DFT (r2SCAN) predicts that Ca substituting for Ba in Ba2Au (I4/mmm) (1 in 18) has a substitutional energy of 0.13 eV.
r2SCAN-L predicts that Ti8C5O3 (R-3m) has a density of states within about 0.4 eV of the Fermi energy of 0.371 states/eV per atom.
r2SCAN+rVV10 gives a neutral Sc vacancy (9-fold site) in Sc5Co2As (Fmmm) (32-atom cell, from the pure elements) a formation enthalpy of 1.63 eV.
PBEsol+SOC predicts that V2UO6 (P-31m) has a net spin moment of 0.42 Bohr magnetons per atom.
rVV10 predicts that Sc2O2ClBr (Pmm2) has an average volume per atom of 19.6 Å³ per atom.
DFT (PBEsol) predicts that CuSrBaGe (R3m) (remark: without LO-TO splitting) has a highest Γ-point phonon frequency of 182 cm^-1.
TM predicts that the (010) surface of Cr2Ag2SbS6 (C2/m) (5.4 Å film) has a net spin moment of 0.45 Bohr magnetons per atom.
DFT (PBEsol) predicts that Au6GeBi2 (P-3m1) has a lattice constant a of 6.002 Å, a unit-cell edge length c of 5.816 Å, a D_calc of 15.31 g cm⁻³, a mean nearest-neighbour distance of 2.716 Å and a separation of the closest pair of atoms of 2.599 Å.
DFT (r2SCAN) predicts that nickel on the cobalt site in Co4FeHf (F-43m) (site fraction 1/16) has a density of states within about 0.4 eV of the Fermi energy of 0.930 states/eV per atom, a near-EF spin polarization of -57.26 %, a total magnetic moment per cell of 33.85 Bohr magnetons and a max. atomic spin moment ms of 3.106 Bohr magnetons.
DFT (LDA) predicts that platinum on the palladium site (site 1 of 4) in BiPd9Ca2 (P4/mmm) (site fraction 1/18) has a density of states within about 0.4 eV of the Fermi energy of 0.704 states/eV per atom.
r2SCAN+rVV10 predicts that platinum on the iron site in Co4FeZr (F-43m) (site fraction 1/4) has a substitutional energy of -1.22 eV.
HLE17 predicts that CoCrP (Pnma) has a density of states within about 0.4 eV of the Fermi energy of 0.546 states/eV per atom, a near-EF spin polarization of -16.30 % and a max. atomic spin moment ms of 3.320 Bohr magnetons.
PET-OMat-S+D3(BJ) (machine-learned potential) gives VSrO3 (010) (P2_1/m) (t_film = 4.0 Å) a γ_surf of 0.77 J/m2.
OFR2 gives Nb substituting for Zr in ZrNiCuSi2 (I-4m2) (1 in 5) a density of states within about 0.4 eV of the Fermi energy of 0.295 states/eV per atom.
hybrid DFT (HSE06) gives sulfur on the selenium site (next to 4 Mo) in Chevrel-phase Mo6NaSe8 (site fraction 1/16) a density of states within about 0.4 eV of the Fermi energy of 0.346 states/eV per atom.
PET-MAD-S 1.6 (machine-learned potential) gives gold on the silver site in AgPd6Hf (P4/mmm) (site fraction 1/4) a substitutional energy of -0.05 eV.
r2SCAN+SOC predicts that Tl4HgS2 (P-1) (remark: doubtful: it includes the strain energy of another functional's geometry) has a ΔEf of -0.28 eV atom⁻¹.
optB88-vdW gives In3AgIr2Y3 (P-62m) (remark: doubtful: it includes the strain energy of another functional's geometry) a ΔEf of -0.65 eV atom⁻¹.
DFT (r2SCAN) predicts that neutral calcium on the platinum site (13-fold site) in Pt7CaBa2B2 (C2/m) (36-atom simulation cell) (remark: doubtful: a label or description may not fit the structure that was computed) has an average outward displacement of the defect's nearest neighbors of 0.169 Å.
rVV10 gives a 2D form of SbTeCl (P3m1) (2-layer-thick film) a hole conductivity effective mass (directional harmonic mean) of 1.160 m_0.
DFT (r2SCAN) predicts that lithium on the copper site in CuCa4 (Cc) (site fraction 1/6) has a density of states within about 0.4 eV of the Fermi energy of 0.891 states/eV per atom.
DFT (PBEsol) predicts that Sn3Ge4S3Te4 (Cm) has a ΔEf of -0.23 eV atom⁻¹.
PET-OMat-S (machine-learned potential) gives the (11-20) surface of AlB2-type TaB2 (P6/mmm) (7.7 Å film) a γ_surf of 2.49 J/m2.
mBEEF gives bismuth on the tin site (next to 2 S and 4 Te) in Sn3TiS4Te4 (C2) (site fraction 1/6) a density of states within about 0.4 eV of the Fermi energy of 0.312 states/eV per atom.